4H-SiC(0001) with each top Si singly capped by H, 12.2 H per nm² of which are replaced by Br, reaction H(surface) + 1/2 Br2(g) → Br(surface) + 1/2 H2(g), 0.98 nm² surface cell / RPBE//r²SCAN+rVV10 (remark: r2SCAN+rVV10 missed its lab check on metals; a rebuilt layer, which a real surface needn't reach; on the hexagonally stacked one of this polytype's two terraces) / mean reaction energy (from zero up to this coverage) 0.20 eV
initially bare InP(110), after adsorbing 2.7 N per nm², reaction 1/2 N2(g) → N(surface), 1.47 nm² cell / rev-vdW-DF2//r²SCAN+rVV10 (remark: r2SCAN+rVV10 missed its lab check on metals; a rebuilt layer, which a real surface needn't reach) / mean reaction energy (from zero up to this coverage) 0.10 eV / mean reaction energy (from 1.4 per nm² up to this coverage) -0.48 eV